Relaxed structures from a DFT study of these cases:
- Mo(CO)6 adsorbed on a full inhibitor layer of trimethoxy(propyl)silane (bound by Si(nPr)(OMe)3 → SiC5H13O2* + CH3O*; 1.7 per nm²) on bare TiN(100)
- the reaction Mo(CO)6 → Mo(CO)5* + CO* at a full inhibitor layer of trimethoxy(propyl)silane (bound by Si(nPr)(OMe)3 → SiC5H13O2* + CH3O*; 1.7 per nm²) on bare TiN(100)
- the reaction [CH3O]* + Mo(CO)6 → [CH3O]Mo(CO)5* + CO at a full inhibitor layer of trimethoxy(propyl)silane (bound by Si(nPr)(OMe)3 → SiC5H13O2* + CH3O*; 1.7 per nm²) on bare TiN(100)
- Mo(CO)6 adsorbed on a full inhibitor layer of trimethoxy(propyl)silane (bound by Si(nPr)(OMe)3 → SiC5H13O2* + CH3O*; 1.7 per nm²), less one molecule per cell, on bare TiN(100)
- the reaction [CH3O]* + Mo(CO)6 → [CH3O]Mo(CO)5* + CO at a full inhibitor layer of trimethoxy(propyl)silane (bound by Si(nPr)(OMe)3 → SiC5H13O2* + CH3O*; 1.7 per nm²), less one molecule per cell, on bare TiN(100)

They can include metastable forms and reference structures, such as a clean host or a free molecule. Learned potentials proposed many of the starting structures, and made any amorphous part.

A slab (C23H48MoN80O14Si3Ti80), relaxed in r2SCAN+rVV10 with the first 80 atoms held:
249
Lattice="13.3585 0 0 0 13.3585 0 0 0 30" pbc="T T F"
N 0 0 6
N 6.679 0 6
Ti 4.676 0.668 6
Ti 11.355 0.668 6
N 2.672 1.336 6
N 9.351 1.336 6
Ti 0.668 2.004 6
Ti 7.347 2.004 6
N 5.343 2.672 6
N 12.023 2.672 6
Ti 3.34 3.34 6
Ti 10.019 3.34 6
N 1.336 4.008 6
N 8.015 4.008 6
Ti 6.011 4.676 6
Ti 12.691 4.676 6
N 4.008 5.343 6
N 10.687 5.343 6
Ti 2.004 6.011 6
Ti 8.683 6.011 6
N 0 6.679 6
N 6.679 6.679 6
Ti 4.676 7.347 6
Ti 11.355 7.347 6
N 2.672 8.015 6
N 9.351 8.015 6
Ti 0.668 8.683 6
Ti 7.347 8.683 6
N 5.343 9.351 6
N 12.023 9.351 6
Ti 3.34 10.019 6
Ti 10.019 10.019 6
N 1.336 10.687 6
N 8.015 10.687 6
Ti 6.011 11.355 6
Ti 12.691 11.355 6
N 4.008 12.023 6
N 10.687 12.023 6
Ti 2.004 12.691 6
Ti 8.683 12.691 6
Ti 0 0 8.112
Ti 6.679 0 8.112
N 4.676 0.668 8.112
N 11.355 0.668 8.112
Ti 2.672 1.336 8.112
Ti 9.351 1.336 8.112
N 0.668 2.004 8.112
N 7.347 2.004 8.112
Ti 5.343 2.672 8.112
Ti 12.023 2.672 8.112
N 3.34 3.34 8.112
N 10.019 3.34 8.112
Ti 1.336 4.008 8.112
Ti 8.015 4.008 8.112
N 6.011 4.676 8.112
N 12.691 4.676 8.112
Ti 4.008 5.343 8.112
Ti 10.687 5.343 8.112
N 2.004 6.011 8.112
N 8.683 6.011 8.112
Ti 0 6.679 8.112
Ti 6.679 6.679 8.112
N 4.676 7.347 8.112
N 11.355 7.347 8.112
Ti 2.672 8.015 8.112
Ti 9.351 8.015 8.112
N 0.668 8.683 8.112
N 7.347 8.683 8.112
Ti 5.343 9.351 8.112
Ti 12.023 9.351 8.112
N 3.34 10.019 8.112
N 10.019 10.019 8.112
Ti 1.336 10.687 8.112
Ti 8.015 10.687 8.112
N 6.011 11.355 8.112
N 12.691 11.355 8.112
Ti 4.008 12.023 8.112
Ti 10.687 12.023 8.112
N 2.004 12.691 8.112
N 8.683 12.691 8.112
N 6.682 0.001 10.236
Ti 11.38 0.632 10.217
Ti 4.667 0.686 10.238
N 9.357 1.33 10.23
Ti 0.668 1.976 10.219
Ti 7.334 1.996 10.2
N 5.342 2.672 10.246
N 12.032 2.66 10.23
Ti 3.347 3.336 10.213
Ti 10.033 3.325 10.216
N 1.338 4.007 10.225
N 8.006 3.999 10.228
Ti 5.977 4.672 10.198
Ti 12.695 4.674 10.225
N 10.693 5.342 10.222
Ti 2.019 6.039 10.245
Ti 8.69 6.002 10.215
N 0.01 6.678 10.236
N 6.671 6.679 10.221
Ti 11.37 7.34 10.204
Ti 4.653 7.358 10.215
N 9.355 8.018 10.234
Ti 7.327 8.691 10.223
N 5.327 9.359 10.24
Ti 3.328 10.015 10.157
Ti 10.045 10.037 10.199
N 8.02 10.686 10.223
Ti 6.005 11.364 10.229
Ti 12.689 11.368 10.231
N 3.997 12.022 10.248
Ti 1.981 12.709 10.238
Ti 8.699 12.691 10.202
N 2.669 1.341 10.275
N 4.004 5.349 10.257
N 2.67 8.034 10.261
Ti 0.67 8.694 10.254
N 12.025 9.353 10.252
N 1.341 10.693 10.268
N 10.687 12.023 10.255
N 0.004 13.353 10.275
Ti 9.444 1.319 12.203
Ti 1.36 4.021 12.217
Ti 8.035 4.091 12.201
Ti 10.657 5.245 12.2
Ti 6.669 6.661 12.202
Ti 9.239 8.021 12.209
Ti 8.038 10.696 12.203
Ti 4.02 12.102 12.229
N 11.333 0.661 12.336
N 0.67 2.034 12.286
Ti 5.238 2.712 12.279
Ti 12.031 2.687 12.272
N 3.344 3.347 12.302
N 6.039 4.669 12.293
Ti 0.091 6.624 12.276
N 4.684 7.365 12.297
Ti 2.634 7.933 12.331
Ti 5.482 9.345 12.297
Ti 12.035 9.451 12.288
N 10.001 9.997 12.304
N 12.628 11.34 12.314
N 2.068 12.733 12.312
N 8.681 12.698 12.311
Ti 6.674 13.246 12.267
N 4.677 0.673 12.368
Ti 2.629 1.341 12.447
N 10.006 3.331 12.352
N 12.687 4.666 12.353
N 2.016 6.004 12.416
N 8.678 6.002 12.389
N 0.653 8.687 12.35
N 7.361 8.678 12.401
Ti 1.252 10.729 12.359
N 6.025 11.355 12.376
Ti 4.032 5.379 12.457
Ti 10.653 12.013 12.536
Ti 13.35 13.325 12.508
N 11.301 7.302 12.62
N 7.394 2.023 12.664
N 3.35 10.106 12.834
Si 7.143 1.832 14.339
Si 11.594 7.362 14.296
C 0.721 12.224 14.316
O 4.313 5.404 14.354
O 1.02 11.03 14.43
O 10.483 11.906 14.393
O 6.779 0.198 14.496
O 2.35 1.623 14.488
O 11.867 2.579 14.478
H 1.352 3.436 14.472
O 13.116 6.708 14.525
H 5.83 6.799 14.542
O 11.73 8.989 14.532
O 5.229 9.338 14.469
Si 3.584 9.712 14.48
O 5.724 2.639 14.636
H 3.138 3.553 14.573
O 2.743 8.282 14.576
C 12.621 1.686 14.726
H 8.525 7.136 14.815
C 2.276 2.971 14.883
H 9.128 3.077 14.869
H 6.27 5.115 14.947
H 9.345 10.253 14.859
H 8.493 11.825 14.929
H 4.745 0.149 14.951
C 5.454 5.853 14.987
H 5.628 11.963 14.997
H 12.758 4.736 15.127
C 9.454 11.32 15.121
H 7.027 8.705 15.179
C 5.68 13.021 15.243
H 1.068 5.332 15.267
H 10.345 5.485 15.264
H 9.786 0.649 15.441
C 0.022 5.592 15.392
C 8.5 2.413 15.482
H 2.937 6.446 15.463
C 10.469 6.545 15.532
C 6.169 9.273 15.532
Mo 0.619 0.595 15.633
H 3.116 11.792 15.579
C 9.1 7.188 15.749
C 2.666 7.461 15.747
H 12.051 10.654 15.659
C 12.128 9.58 15.776
H 6.505 10.274 15.818
H 4.332 2.003 16.034
C 5.154 2.712 15.952
H 2.17 3.06 15.971
H 5.261 6.081 16.048
H 9.224 8.251 15.983
H 13.157 9.302 16.005
C 3.342 10.795 15.975
H 4.781 3.72 16.11
H 1.653 7.504 16.142
C 9.397 1.37 16.17
H 8.049 3.061 16.246
H 9.657 11.386 16.198
H 5.841 13.144 16.317
H 13.205 5.874 16.432
H 5.735 8.777 16.404
H 11.012 6.525 16.487
H 3.361 7.821 16.511
H 4.308 10.901 16.481
H 10.275 1.883 16.574
H 8.158 5.447 16.626
H 11.457 9.249 16.573
C 12.617 12.972 16.641
H 5.911 2.477 16.707
H 1.702 9.539 16.675
H 7.856 0.037 16.929
C 2.157 0.173 16.943
C 8.319 6.502 16.863
C 0.234 2.019 16.973
H 7.343 6.963 17.019
C 2.272 10.4 17.015
H 1.539 11.204 17.1
C 8.689 0.638 17.3
O 11.826 12.433 17.296
O 3.001 0.178 17.726
O 13.23 2.804 17.741
H 8.869 6.549 17.806
H 9.377 13.325 17.816
H 8.294 1.345 18.036
H 3.607 9.297 18.335
C 2.872 10.108 18.383
H 3.383 10.989 18.778
H 2.103 9.815 19.101

A slab (C18H32MoN80O12Si2Ti80), relaxed in r2SCAN+rVV10 with the first 80 atoms held:
225
Lattice="13.3585 0 0 0 13.3585 0 0 0 30" pbc="T T F"
N 0 0 6
N 6.679 0 6
Ti 4.676 0.668 6
Ti 11.355 0.668 6
N 2.672 1.336 6
N 9.351 1.336 6
Ti 0.668 2.004 6
Ti 7.347 2.004 6
N 5.343 2.672 6
N 12.023 2.672 6
Ti 3.34 3.34 6
Ti 10.019 3.34 6
N 1.336 4.008 6
N 8.015 4.008 6
Ti 6.011 4.676 6
Ti 12.691 4.676 6
N 4.008 5.343 6
N 10.687 5.343 6
Ti 2.004 6.011 6
Ti 8.683 6.011 6
N 0 6.679 6
N 6.679 6.679 6
Ti 4.676 7.347 6
Ti 11.355 7.347 6
N 2.672 8.015 6
N 9.351 8.015 6
Ti 0.668 8.683 6
Ti 7.347 8.683 6
N 5.343 9.351 6
N 12.023 9.351 6
Ti 3.34 10.019 6
Ti 10.019 10.019 6
N 1.336 10.687 6
N 8.015 10.687 6
Ti 6.011 11.355 6
Ti 12.691 11.355 6
N 4.008 12.023 6
N 10.687 12.023 6
Ti 2.004 12.691 6
Ti 8.683 12.691 6
Ti 0 0 8.112
Ti 6.679 0 8.112
N 4.676 0.668 8.112
N 11.355 0.668 8.112
Ti 2.672 1.336 8.112
Ti 9.351 1.336 8.112
N 0.668 2.004 8.112
N 7.347 2.004 8.112
Ti 5.343 2.672 8.112
Ti 12.023 2.672 8.112
N 3.34 3.34 8.112
N 10.019 3.34 8.112
Ti 1.336 4.008 8.112
Ti 8.015 4.008 8.112
N 6.011 4.676 8.112
N 12.691 4.676 8.112
Ti 4.008 5.343 8.112
Ti 10.687 5.343 8.112
N 2.004 6.011 8.112
N 8.683 6.011 8.112
Ti 0 6.679 8.112
Ti 6.679 6.679 8.112
N 4.676 7.347 8.112
N 11.355 7.347 8.112
Ti 2.672 8.015 8.112
Ti 9.351 8.015 8.112
N 0.668 8.683 8.112
N 7.347 8.683 8.112
Ti 5.343 9.351 8.112
Ti 12.023 9.351 8.112
N 3.34 10.019 8.112
N 10.019 10.019 8.112
Ti 1.336 10.687 8.112
Ti 8.015 10.687 8.112
N 6.011 11.355 8.112
N 12.691 11.355 8.112
Ti 4.008 12.023 8.112
Ti 10.687 12.023 8.112
N 2.004 12.691 8.112
N 8.683 12.691 8.112
Ti 11.341 0.642 10.204
Ti 4.683 0.671 10.243
N 2.668 1.34 10.237
N 9.343 1.336 10.232
Ti 0.66 2.002 10.202
Ti 7.334 1.997 10.21
N 5.344 2.671 10.242
N 12.027 2.668 10.234
Ti 10.023 3.333 10.229
Ti 3.36 3.357 10.221
N 1.338 4.006 10.233
N 8.006 4.002 10.237
Ti 5.982 4.673 10.215
Ti 12.694 4.701 10.223
N 10.691 5.351 10.237
Ti 2.017 6.018 10.217
Ti 8.689 6.009 10.229
N 0.006 6.679 10.233
N 6.674 6.68 10.234
Ti 4.656 7.323 10.21
Ti 11.362 7.355 10.185
N 2.672 8.019 10.233
N 9.359 8.021 10.244
Ti 0.658 8.667 10.244
Ti 7.351 8.685 10.214
N 5.344 9.347 10.236
N 12.024 9.348 10.248
Ti 3.347 10.013 10.222
Ti 10.045 10.037 10.219
N 1.332 10.684 10.237
N 8.014 10.687 10.239
Ti 12.662 11.349 10.222
Ti 5.997 11.383 10.245
N 4.005 12.022 10.234
Ti 2.02 12.683 10.213
Ti 8.696 12.689 10.222
N 0.002 13.354 10.234
N 6.685 0.003 10.255
N 4.003 5.343 10.264
N 10.684 12.023 10.263
Ti 2.643 1.311 12.218
Ti 9.452 1.321 12.222
Ti 12.049 2.686 12.222
Ti 1.35 3.981 12.218
Ti 8.045 4.1 12.215
Ti 10.664 5.259 12.223
Ti 6.659 6.677 12.219
Ti 9.253 8.021 12.233
Ti 5.363 9.369 12.224
Ti 1.362 10.687 12.213
Ti 8.038 10.679 12.227
Ti 13.339 13.346 12.222
Ti 5.217 2.734 12.283
N 6.022 4.685 12.327
Ti 0.119 6.627 12.27
N 4.687 7.364 12.334
Ti 2.681 8.024 12.271
N 0.666 8.695 12.346
Ti 12.045 9.478 12.294
N 10.009 10.006 12.339
Ti 3.979 12.03 12.281
N 8.679 12.695 12.33
Ti 6.637 13.226 12.298
N 4.663 0.675 12.36
N 11.369 0.681 12.357
N 0.666 1.996 12.38
N 3.314 3.328 12.37
N 10.023 3.335 12.395
N 12.695 4.665 12.38
N 2.006 6.004 12.357
N 8.676 6.014 12.403
N 7.343 8.68 12.387
N 3.338 10.018 12.357
N 6.011 11.332 12.409
N 12.709 11.364 12.37
N 1.986 12.694 12.364
Ti 3.989 5.376 12.515
Ti 10.666 12.027 12.524
N 7.383 2.027 12.658
N 11.309 7.311 12.715
Si 7.068 1.905 14.318
O 4.088 5.411 14.403
Si 11.732 7.438 14.354
O 10.594 11.989 14.407
H 9.724 1.054 14.546
O 5.604 2.677 14.494
O 13.268 6.79 14.482
O 11.916 9.084 14.525
O 6.814 0.281 14.565
O 2.69 8.044 14.558
O 3.859 12.008 14.576
H 8.607 11.565 14.77
H 5.526 6.827 14.858
H 8.767 7.363 14.862
H 11.055 3.161 14.962
H 8.654 3.543 15.105
H 1.48 5.666 15.143
H 5.988 5.134 15.158
C 5.144 5.841 15.189
H 9.752 10.263 15.156
C 9.619 11.353 15.161
H 4.112 1.491 15.307
H 13.242 4.868 15.28
H 3.877 3.268 15.389
H 10.56 5.606 15.418
C 0.426 5.812 15.387
H 0.395 9.548 15.363
C 9.622 1.635 15.478
C 4.597 2.456 15.484
C 8.377 2.544 15.472
C 3.152 8.617 15.451
C 12.69 9.743 15.53
H 12.479 10.809 15.451
C 3.86 11.258 15.465
H 11.782 1.698 15.653
C 10.928 2.377 15.718
C 10.661 6.674 15.665
O 6.905 9.317 15.661
H 6.602 11.927 15.656
C 9.275 7.301 15.835
C 6.6 13.001 15.822
C 5.855 9.438 16.109
H 9.497 0.851 16.23
H 4.836 5.955 16.24
H 9.38 8.33 16.186
H 9.638 11.698 16.206
H 5.64 13.296 16.249
H 8.238 5.494 16.43
H 0.339 6.173 16.415
H 5.04 2.469 16.483
H 8.002 2.702 16.489
H 12.408 9.385 16.523
H 7.403 13.253 16.519
H 11.198 6.691 16.624
H 10.939 2.857 16.7
C 8.392 6.513 16.793
H 7.411 6.977 16.908
Mo 3.994 9.806 16.876
C 2.152 10.263 17.686
H 8.851 6.446 17.783
C 4.19 8.231 18.202
O 1.145 10.517 18.169
C 4.86 11.092 18.233
O 4.302 7.36 18.938
O 5.348 11.816 18.978

A slab (C18H32MoN80O12Si2Ti80), relaxed in r2SCAN+rVV10 with the first 80 atoms held:
225
Lattice="13.3585 0 0 0 13.3585 0 0 0 30" pbc="T T F"
N 0 0 6
N 6.679 0 6
Ti 4.676 0.668 6
Ti 11.355 0.668 6
N 2.672 1.336 6
N 9.351 1.336 6
Ti 0.668 2.004 6
Ti 7.347 2.004 6
N 5.343 2.672 6
N 12.023 2.672 6
Ti 3.34 3.34 6
Ti 10.019 3.34 6
N 1.336 4.008 6
N 8.015 4.008 6
Ti 6.011 4.676 6
Ti 12.691 4.676 6
N 4.008 5.343 6
N 10.687 5.343 6
Ti 2.004 6.011 6
Ti 8.683 6.011 6
N 0 6.679 6
N 6.679 6.679 6
Ti 4.676 7.347 6
Ti 11.355 7.347 6
N 2.672 8.015 6
N 9.351 8.015 6
Ti 0.668 8.683 6
Ti 7.347 8.683 6
N 5.343 9.351 6
N 12.023 9.351 6
Ti 3.34 10.019 6
Ti 10.019 10.019 6
N 1.336 10.687 6
N 8.015 10.687 6
Ti 6.011 11.355 6
Ti 12.691 11.355 6
N 4.008 12.023 6
N 10.687 12.023 6
Ti 2.004 12.691 6
Ti 8.683 12.691 6
Ti 0 0 8.112
Ti 6.679 0 8.112
N 4.676 0.668 8.112
N 11.355 0.668 8.112
Ti 2.672 1.336 8.112
Ti 9.351 1.336 8.112
N 0.668 2.004 8.112
N 7.347 2.004 8.112
Ti 5.343 2.672 8.112
Ti 12.023 2.672 8.112
N 3.34 3.34 8.112
N 10.019 3.34 8.112
Ti 1.336 4.008 8.112
Ti 8.015 4.008 8.112
N 6.011 4.676 8.112
N 12.691 4.676 8.112
Ti 4.008 5.343 8.112
Ti 10.687 5.343 8.112
N 2.004 6.011 8.112
N 8.683 6.011 8.112
Ti 0 6.679 8.112
Ti 6.679 6.679 8.112
N 4.676 7.347 8.112
N 11.355 7.347 8.112
Ti 2.672 8.015 8.112
Ti 9.351 8.015 8.112
N 0.668 8.683 8.112
N 7.347 8.683 8.112
Ti 5.343 9.351 8.112
Ti 12.023 9.351 8.112
N 3.34 10.019 8.112
N 10.019 10.019 8.112
Ti 1.336 10.687 8.112
Ti 8.015 10.687 8.112
N 6.011 11.355 8.112
N 12.691 11.355 8.112
Ti 4.008 12.023 8.112
Ti 10.687 12.023 8.112
N 2.004 12.691 8.112
N 8.683 12.691 8.112
Ti 11.341 0.641 10.204
Ti 4.684 0.67 10.242
N 2.669 1.341 10.236
N 9.344 1.336 10.233
Ti 0.661 2.001 10.201
Ti 7.334 1.997 10.209
N 5.344 2.671 10.24
N 12.027 2.668 10.234
Ti 10.022 3.334 10.228
Ti 3.361 3.357 10.22
N 1.338 4.006 10.233
N 8.006 4.002 10.237
Ti 5.982 4.672 10.215
Ti 12.694 4.702 10.222
N 10.692 5.35 10.237
Ti 2.017 6.018 10.218
Ti 8.689 6.009 10.229
N 0.007 6.679 10.233
N 6.674 6.68 10.233
Ti 4.656 7.324 10.21
Ti 11.363 7.355 10.186
N 2.672 8.019 10.233
N 9.359 8.022 10.244
Ti 0.658 8.668 10.243
Ti 7.351 8.685 10.212
N 5.344 9.348 10.237
N 12.024 9.348 10.247
Ti 3.346 10.013 10.221
Ti 10.045 10.037 10.219
N 1.332 10.684 10.237
N 8.014 10.687 10.239
Ti 12.663 11.349 10.222
Ti 5.998 11.383 10.246
N 4.005 12.022 10.234
Ti 2.019 12.684 10.213
Ti 8.696 12.689 10.222
N 0.002 13.354 10.233
N 6.686 0.003 10.255
N 4.003 5.344 10.263
N 10.684 12.023 10.263
Ti 2.644 1.31 12.217
Ti 9.451 1.321 12.222
Ti 12.049 2.685 12.218
Ti 1.35 3.981 12.217
Ti 8.045 4.099 12.215
Ti 10.664 5.258 12.223
Ti 6.659 6.677 12.217
Ti 9.253 8.022 12.232
Ti 5.363 9.369 12.224
Ti 1.361 10.688 12.213
Ti 8.037 10.68 12.225
Ti 13.34 13.347 12.222
Ti 5.216 2.733 12.28
N 6.023 4.685 12.327
Ti 0.119 6.626 12.27
N 4.688 7.364 12.336
Ti 2.681 8.026 12.271
N 0.666 8.696 12.346
Ti 12.047 9.478 12.294
N 10.008 10.006 12.341
Ti 3.979 12.029 12.28
N 8.679 12.695 12.332
Ti 6.638 13.226 12.298
N 4.663 0.674 12.36
N 11.369 0.682 12.356
N 0.666 1.997 12.381
N 3.314 3.328 12.369
N 10.024 3.334 12.396
N 12.696 4.665 12.379
N 2.006 6.005 12.359
N 8.677 6.014 12.401
N 7.343 8.68 12.385
N 3.338 10.018 12.36
N 6.011 11.332 12.411
N 12.709 11.364 12.37
N 1.987 12.694 12.365
Ti 3.989 5.377 12.516
Ti 10.666 12.028 12.527
N 7.382 2.028 12.658
N 11.309 7.311 12.716
Si 7.061 1.911 14.317
O 4.088 5.407 14.404
Si 11.731 7.438 14.355
O 10.601 11.998 14.408
O 5.591 2.674 14.486
O 13.267 6.789 14.483
O 11.919 9.085 14.524
O 6.821 0.285 14.567
H 9.757 1.124 14.582
O 2.688 8.042 14.562
O 3.852 12.015 14.595
H 8.617 11.59 14.806
H 5.487 6.845 14.904
H 8.748 7.303 14.858
H 11.064 3.203 15.04
H 8.622 3.573 15.098
H 6.01 5.156 15.116
H 1.481 5.671 15.15
C 5.143 5.833 15.194
H 9.757 10.277 15.166
C 9.634 11.368 15.178
H 4.086 1.49 15.279
H 13.25 4.857 15.255
H 3.858 3.268 15.365
H 10.572 5.608 15.439
C 0.423 5.805 15.383
H 0.401 9.534 15.364
H 12.501 10.813 15.432
C 9.607 1.687 15.518
C 4.573 2.452 15.465
C 8.351 2.576 15.476
C 3.164 8.61 15.452
C 12.698 9.745 15.525
C 3.862 11.252 15.472
O 6.925 9.33 15.635
C 10.661 6.681 15.67
H 6.57 11.938 15.659
H 11.748 1.78 15.849
C 10.887 2.451 15.818
C 9.266 7.293 15.828
C 6.598 13.011 15.825
H 9.358 8.339 16.131
C 5.876 9.445 16.088
H 9.678 11.708 16.224
H 9.466 0.892 16.256
H 4.85 5.884 16.253
H 5.648 13.331 16.258
H 0.317 6.15 16.414
H 5.006 2.461 16.469
H 7.959 2.745 16.485
H 8.275 5.497 16.523
H 12.405 9.402 16.52
H 7.411 13.242 16.517
H 11.194 6.721 16.63
H 10.821 2.974 16.776
C 8.408 6.536 16.832
H 7.417 6.983 16.932
Mo 4.019 9.794 16.872
C 2.181 10.222 17.703
H 8.877 6.531 17.82
C 4.256 8.217 18.191
O 1.173 10.45 18.198
C 4.89 11.091 18.212
O 4.389 7.35 18.928
O 5.388 11.827 18.939

A slab (C18H32MoN80O12Si2Ti80), relaxed in r2SCAN+rVV10 with the first 80 atoms held:
225
Lattice="13.3585 0 0 0 13.3585 0 0 0 30" pbc="T T F"
N 0 0 6
N 6.679 0 6
Ti 4.676 0.668 6
Ti 11.355 0.668 6
N 2.672 1.336 6
N 9.351 1.336 6
Ti 0.668 2.004 6
Ti 7.347 2.004 6
N 5.343 2.672 6
N 12.023 2.672 6
Ti 3.34 3.34 6
Ti 10.019 3.34 6
N 1.336 4.008 6
N 8.015 4.008 6
Ti 6.011 4.676 6
Ti 12.691 4.676 6
N 4.008 5.343 6
N 10.687 5.343 6
Ti 2.004 6.011 6
Ti 8.683 6.011 6
N 0 6.679 6
N 6.679 6.679 6
Ti 4.676 7.347 6
Ti 11.355 7.347 6
N 2.672 8.015 6
N 9.351 8.015 6
Ti 0.668 8.683 6
Ti 7.347 8.683 6
N 5.343 9.351 6
N 12.023 9.351 6
Ti 3.34 10.019 6
Ti 10.019 10.019 6
N 1.336 10.687 6
N 8.015 10.687 6
Ti 6.011 11.355 6
Ti 12.691 11.355 6
N 4.008 12.023 6
N 10.687 12.023 6
Ti 2.004 12.691 6
Ti 8.683 12.691 6
Ti 0 0 8.112
Ti 6.679 0 8.112
N 4.676 0.668 8.112
N 11.355 0.668 8.112
Ti 2.672 1.336 8.112
Ti 9.351 1.336 8.112
N 0.668 2.004 8.112
N 7.347 2.004 8.112
Ti 5.343 2.672 8.112
Ti 12.023 2.672 8.112
N 3.34 3.34 8.112
N 10.019 3.34 8.112
Ti 1.336 4.008 8.112
Ti 8.015 4.008 8.112
N 6.011 4.676 8.112
N 12.691 4.676 8.112
Ti 4.008 5.343 8.112
Ti 10.687 5.343 8.112
N 2.004 6.011 8.112
N 8.683 6.011 8.112
Ti 0 6.679 8.112
Ti 6.679 6.679 8.112
N 4.676 7.347 8.112
N 11.355 7.347 8.112
Ti 2.672 8.015 8.112
Ti 9.351 8.015 8.112
N 0.668 8.683 8.112
N 7.347 8.683 8.112
Ti 5.343 9.351 8.112
Ti 12.023 9.351 8.112
N 3.34 10.019 8.112
N 10.019 10.019 8.112
Ti 1.336 10.687 8.112
Ti 8.015 10.687 8.112
N 6.011 11.355 8.112
N 12.691 11.355 8.112
Ti 4.008 12.023 8.112
Ti 10.687 12.023 8.112
N 2.004 12.691 8.112
N 8.683 12.691 8.112
N 6.687 0.003 10.241
Ti 11.374 0.632 10.217
Ti 4.683 0.679 10.226
N 2.672 1.339 10.238
N 9.35 1.333 10.241
Ti 0.656 1.972 10.227
Ti 7.327 1.999 10.18
N 5.346 2.671 10.244
Ti 10.041 3.325 10.234
Ti 3.362 3.355 10.223
N 1.339 4.002 10.23
N 8.008 3.995 10.242
Ti 5.978 4.67 10.214
Ti 12.69 4.676 10.226
N 10.69 5.343 10.23
Ti 2.018 6.021 10.206
Ti 8.685 6.004 10.224
N 0.009 6.677 10.238
N 6.675 6.677 10.229
Ti 4.667 7.322 10.2
Ti 11.362 7.347 10.225
N 2.67 8.023 10.232
N 9.358 8.018 10.232
Ti 0.647 8.691 10.249
Ti 7.353 8.683 10.212
N 5.341 9.349 10.233
Ti 3.327 10.02 10.212
Ti 10.047 10.036 10.218
N 1.329 10.689 10.249
N 8.02 10.684 10.229
Ti 6.017 11.376 10.231
Ti 12.684 11.372 10.247
N 3.999 12.025 10.232
Ti 1.98 12.694 10.226
Ti 8.697 12.688 10.212
N 0.001 0.001 10.272
N 12.031 2.659 10.25
N 4.003 5.346 10.259
N 12.024 9.358 10.26
N 10.688 12.02 10.264
Ti 9.433 1.319 12.22
Ti 1.359 3.983 12.21
Ti 8.046 4.084 12.22
Ti 10.656 5.246 12.214
Ti 6.656 6.669 12.213
Ti 2.684 8.042 12.221
Ti 9.243 8.02 12.219
Ti 5.361 9.368 12.218
Ti 8.029 10.682 12.216
Ti 3.995 12.008 12.212
N 4.685 0.656 12.321
N 11.307 0.654 12.29
Ti 2.686 1.307 12.265
N 0.718 2.032 12.289
Ti 12.034 2.7 12.336
Ti 5.226 2.754 12.292
N 6.019 4.688 12.345
N 2.007 6.023 12.345
Ti 0.118 6.625 12.27
N 4.682 7.373 12.321
Ti 12.048 9.469 12.305
N 10.004 10.003 12.322
Ti 1.37 10.681 12.299
N 8.671 12.694 12.306
Ti 6.633 13.23 12.286
N 10.013 3.329 12.405
N 3.33 3.354 12.355
N 12.699 4.666 12.365
N 8.675 6.011 12.387
N 0.672 8.68 12.36
N 7.336 8.679 12.393
N 3.352 10.014 12.368
N 6.006 11.337 12.405
N 12.688 11.361 12.397
N 2.024 12.69 12.356
Ti 13.328 0.017 12.465
Ti 3.989 5.394 12.523
N 11.319 7.311 12.615
Ti 10.646 12.017 12.559
N 7.386 2.026 12.704
C 12.893 1.044 14.344
Si 11.621 7.345 14.29
Si 7.006 1.856 14.352
O 12.322 2.134 14.409
O 3.936 5.581 14.388
O 10.427 11.932 14.414
O 6.769 0.203 14.489
O 2.958 1.337 14.523
O 5.524 2.586 14.501
O 13.134 6.674 14.514
H 8.836 7.912 14.604
O 11.776 8.968 14.559
O 1.398 10.733 14.599
H 8.399 11.636 14.67
H 2.646 7.147 14.82
H 9.996 1.788 14.857
H 10.122 5.557 14.984
H 9.442 10.219 14.992
H 12.797 4.693 15.119
H 1.125 5.262 15.135
H 7.624 5.824 15.101
H 4.376 7.469 15.095
C 9.375 11.313 15.079
C 2.156 0.806 15.193
C 3.601 6.688 15.151
C 1.035 11.687 15.179
C 0.09 5.54 15.344
H 6.027 11.852 15.327
C 10.36 6.548 15.404
H 4.917 13.247 15.38
H 3.966 3.502 15.46
H 8.278 3.568 15.484
C 9.068 7.371 15.536
C 5.957 12.928 15.482
C 8.116 2.497 15.678
C 4.95 3.118 15.704
H 12.05 10.627 15.704
C 9.463 1.789 15.816
C 12.118 9.55 15.823
C 7.847 6.539 15.9
H 6.964 7.166 16.043
H 9.309 0.737 16.074
H 5.563 3.942 16.073
H 13.131 9.261 16.11
H 9.376 11.574 16.144
Mo 0.64 0.024 16.158
H 3.47 6.413 16.206
H 9.223 8.162 16.276
H 0.002 5.816 16.395
H 10.778 6.339 16.396
H 4.876 2.33 16.458
H 6.325 13.173 16.481
H 7.577 2.463 16.635
H 10.542 3.502 16.575
H 11.406 9.224 16.586
H 8.016 5.972 16.819
C 0.476 1.919 16.937
C 10.341 2.465 16.857
C 12.147 12.838 16.919
H 11.299 1.961 16.953
O 0.466 3.021 17.255
O 11.145 12.586 17.418
H 9.852 2.468 17.835
C 1.621 12.717 17.771
O 2.211 12.361 18.694
